{"formula": "CeNd₂TiO₇", "sg": "Cmc2₁, No. 36", "xc": "r2SCAN", "shear modulus [GPa]": 63, "Young's modulus [GPa]": 162}
{"formula": "Ce₃Nd₂O₉", "sg": "I-4m2, No. 119", "xc": "r2SCAN", "shear modulus [GPa]": 62, "Young's modulus [GPa]": 163}
{"formula": "CsInSi₂S₆", "sg": "I4/mcm, No. 140", "xc": "r2SCAN+rVV10", "shear modulus [GPa]": 7.7, "Young's modulus [GPa]": 19.6}
{"formula": "GdFeCo₂B₂", "sg": "Cmmm, No. 65", "xc": "r2SCAN", "shear modulus [GPa]": 117.3, "Young's modulus [GPa]": 289}
{"formula": "Mg₃N₂", "sg": "R-3c, No. 167", "xc": "r2SCAN", "shear modulus [GPa]": 86, "Young's modulus [GPa]": 208}
{"formula": "Ni₃B", "sg": "Pnma, No. 62", "xc": "r2SCAN", "shear modulus [GPa]": 89.5, "Young's modulus [GPa]": 240}
{"formula": "CaAlSi3", "sg": "P3m1", "xc": "r2SCAN", "shear modulus [GPa]": 31, "Young's modulus [GPa]": 79}
{"formula": "Na₂₄BeTe₇F₁₂", "sg": "Amm2, No. 38", "xc": "r2SCAN", "shear modulus [GPa]": 23, "Young's modulus [GPa]": 57}
{"formula": "La2MgSnO6", "sg": "P21/c", "xc": "r2SCAN", "shear modulus [GPa]": 78, "Young's modulus [GPa]": 198}
{"formula": "Ac₂Ge₂O₇", "sg": "Cmc2₁, No. 36", "xc": "r2SCAN", "shear modulus [GPa]": 68, "Young's modulus [GPa]": 173}
{"formula": "Cs₃(PF₆)₂I", "sg": "R-3c, No. 167", "xc": "r2SCAN+rVV10", "shear modulus [GPa]": 3.3, "Young's modulus [GPa]": 9.2}
{"formula": "NaZr₂TiN₄", "sg": "Cmmm, No. 65", "xc": "r2SCAN", "shear modulus [GPa]": 165.1, "Young's modulus [GPa]": 398}
{"formula": "zinc blende BeTe", "xc": "r2SCAN", "shear modulus [GPa]": 43, "Young's modulus [GPa]": 103}
{"formula": "Rb₂ZnSnS₄", "sg": "I-4, No. 82", "xc": "r2SCAN", "shear modulus [GPa]": 11.9, "Young's modulus [GPa]": 31.3}
{"formula": "B20 CoSi", "xc": "r2SCAN", "shear modulus [GPa]": 132.5, "Young's modulus [GPa]": 337}
{"formula": "Tl₂(OH)Cl", "sg": "P2₁/m, No. 11", "xc": "vdW-DF-cx", "shear modulus [GPa]": 5.3, "Young's modulus [GPa]": 14.6}
{"formula": "RbSrAs", "sg": "Pnma, No. 62", "xc": "r2SCAN+rVV10", "shear modulus [GPa]": 13.3, "Young's modulus [GPa]": 34.1}
{"formula": "TlScO₂", "sg": "P6₃/mmc, No. 194", "xc": "r2SCAN", "shear modulus [GPa]": 45, "Young's modulus [GPa]": 120}
{"formula": "KNa(NO2)2", "sg": "P-1", "xc": "PBEsol", "shear modulus [GPa]": 8, "Young's modulus [GPa]": 22}
{"formula": "Ni₄BeB₄", "sg": "C2/c, No. 15", "xc": "r2SCAN", "shear modulus [GPa]": 91.4, "Young's modulus [GPa]": 244}
{"formula": "Tm₆Zn₂₃", "sg": "Fm-3m, No. 225", "xc": "r2SCAN", "shear modulus [GPa]": 50, "Young's modulus [GPa]": 126}
{"formula": "TlBO₃", "sg": "R-3c, No. 167", "xc": "r2SCAN", "shear modulus [GPa]": 45, "Young's modulus [GPa]": 122}
{"formula": "KBr₃", "sg": "R-3m, No. 166", "xc": "r2SCAN+rVV10", "shear modulus [GPa]": 4.4, "Young's modulus [GPa]": 12}
{"formula": "Lu₂Ni₃B₆", "sg": "Cmmm, No. 65", "xc": "r2SCAN", "shear modulus [GPa]": 151, "Young's modulus [GPa]": 364}